Simulation summary

RPBE//r²SCAN+rVV10 gives the reaction Al(CH3COO)3* → Al vacancy + Al(CH3COO)3(g) at a top Al atom (originally bonded to 5 F) on 5-fold site of α-AlF<sub>3</sub>(01-12) (surface unit cell of 1.92 nm²) (remark: not checked against measurements; a state may be metastable) a desorption energy of the volatile etch product of 1.32 eV. rev-vdW-DF2//r²SCAN+rVV10 gives the reaction Hf(NMe3)* + 4 F* → Hf vacancy + HfF4(NMe3)(g) at a top Hf atom (originally bonded to 6 F; already out on the surface, 6.3 Å from its lattice site) on m-HfO<sub>2</sub>(-111) fluorinated to 18.3 F per nm² (1.31 nm² cell of a rebuilt version of the surface) (remark: not checked against measurements; the surface has many rebuilt forms, and lower ones may exist; the surface is metastable, as it has a lower form) a desorption energy of the volatile etch product of 2.53 eV. rev-vdW-DF2//r²SCAN+rVV10 gives the reaction Sn(NH2)4* → Sn vacancy + Sn(NH2)4(g) at a top Sn atom (originally bonded to 6 F) on SnF4(001) (1.65 nm² cell) (remark: not checked against measurements; a state may be metastable) a desorption energy of the volatile etch product of 5.62 eV. r²SCAN+rVV10 predicts that the reaction Cu(PMe3)* + I* → Cu vacancy + CuI(PMe3)(g) at a top Cu atom (originally bonded to 3 I) on CuI(110) (1.52 nm² cell) (remark: not checked against measurements; includes a rearrangement of the surface; the vacancy's form may be peculiar to r2SCAN+rVV10) has a desorption energy of the volatile etch product of 2.66 eV. HSE06-D3(BJ)//r²SCAN+rVV10 predicts that the reaction Sc(PMe3)* + 3 F* → Sc vacancy + ScF3(PMe3)(g) at a top Sc atom (originally bonded to 6 F) on ScF3(100) at its sixfold site (1.62 nm² cell) (remark: not checked against measurements; a state may be metastable; includes a rearrangement of the surface; the vacancy's form may be peculiar to r2SCAN+rVV10) has a desorption energy of the volatile etch product of 5.00 eV. r²SCAN+rVV10 gives the reaction MnI* + Cl* → Mn vacancy + MnClI(g) at a top Mn atom (originally bonded to 5 Cl) on MnCl<sub>2</sub>(10-14) (surface unit cell of 1.58 nm²) (remark: not checked against measurements) a desorption energy of the volatile etch product of 2.78 eV. ωB97M-V//r²SCAN+rVV10 predicts that the reaction Mg(SMe2)* + 2 Cl* → Mg vacancy + MgCl2(SMe2)(g) at a top Mg atom (originally bonded to 5 Cl) on MgCl<sub>2</sub>(10-14) (surface unit cell of 1.56 nm²) (remark: not checked against measurements) has a desorption energy of the volatile etch product of 3.36 eV. RPBE//r²SCAN+rVV10 predicts that the reaction Zr(tfac)2* + 2 F* → ZrF2(tfac)2(g) (tfac = trifluoroacetylacetonate) at the added Zr atom (originally bonded to 6 F) on β-ZrF<sub>4</sub>(100) plus one ZrF<sub>4</sub> formula unit (surface unit cell of 1.54 nm²) (remark: not checked against measurements) has a desorption energy of the volatile etch product of -0.32 eV. rev-vdW-DF2//r²SCAN+rVV10 predicts that the reaction Ga(acnac)3* → Ga vacancy + Ga(acnac)3(g) (acnac = 4-iminopent-2-en-2-olate) at a top Ga atom (originally bonded to 5 F) on fivefold-coordinated site on GaF<sub>3</sub>(01-12) (surface unit cell of 2.01 nm²) (remark: not checked against measurements; a state may be metastable) has a desorption energy of the volatile etch product of 3.67 eV. rev-vdW-DF2//r²SCAN+rVV10 gives the reaction Hf(CF3COO)3* + Cl* → Hf vacancy + HfCl(CF3COO)3(g) at a top Hf atom (originally bonded to 4 O and 3 Cl) on chlorinated monoclinic HfO2(-111), with 9.2 Cl per nm² (1.31 nm² cell) (remark: not checked against measurements; includes the strain of a crowded layer; may include a rearrangement of the surface) a desorption energy of the volatile etch product of 2.57 eV. HSE06-D3(BJ)//r²SCAN+rVV10 predicts that the reaction YH* + 2 F* → Y vacancy + YHF2(g) at a top Y atom (originally bonded to 3 O and 3 F) on fluorinated (111)-oriented slab of bixbyite Y<sub>2</sub>O<sub>3</sub> with 3.1 × 10¹⁴ fluorine atoms per cm² (surface unit cell of 1.94 nm²) (remark: not checked against measurements) has a desorption energy of the volatile etch product of 8.53 eV.